orthorhombic Zn2NI(001) surface [#62], thickness t = 11.8 Å / HISS / conduction band minimum below the vacuum level 3.69 eV
AlBP2 [Pmn21], (100) surface, 8.6 Å film / DFT (r2SCAN) / conduction band minimum below the vacuum level 3.85 eV